Calculated properties

Q: What does r²SCAN give for Zn8Mg63SiN48 in P3?
A: The magnetization M is 0.00 μB per atom.

Task: estimate the the study of adsorption in HSE06 (starting from r2SCAN's structures) result for AlWSi(010) in Fdd2.
Answer: E_ads(H) from HSE06 -0.58 eV, E_ads(N) from HSE06 -1.30 eV and HSE06 adsorption energy difference ΔE_H* − ΔE_N* 0.72 eV

Task: estimate the HSE06 result for BeZnGeSiN4 in Pmc21.
Answer: formation energy per atom -0.74 eV per atom

Q: What does HSE06 with spin-orbit coupling where it matters, averaged at 300 K, over all directions give for Cs2Rb2BaSrTh2O8 in Pma2 (carriers: holes)?
A: The average hole effective mass (HSE06) is 4.01 m_e.

Task: estimate the r²SCAN result for Al4Zn in R-3m.
Answer: theoretical band gap Eg 0.00 eV

Task: estimate the HSE06 result for InBrF2 in Imma.
Answer: theoretical band gap Eg 1.77 eV

Q: What does r²SCAN give for the (101) surface of Ir3Si4 in Pnma?
A: The workfunction is 4.58 eV.

Q: What does r²SCAN give for ReBaO3 in Pm-3m?
A: The density is 9.35 g/cm³, the E_hull (compound itself excluded from the hull) is 51 meV per atom and the crystal binding energy relative to isolated atoms is 5.93 eV per atom.